{"formula": "GaP", "case": "substitutional O on the P site, charge +1, C3v symmetry", "xc": "HSE06 at r2SCAN's lattice", "mean O–Ga distance over 3 neighbors of the defect O atom in a 64-site cell with one k-point [angstrom]": 2.019}
{"formula": "GaAs", "case": "substitutional O on the As site neighboring substitutional Sn on the Ga site, charge 0, C3v symmetry", "xc": "r2SCAN", "mean O–Ga distance over 3 neighbors of the defect O atom in a 64-site cell with one k-point [angstrom]": 2.003, "total spin moment m_spin [μ_B]": 0}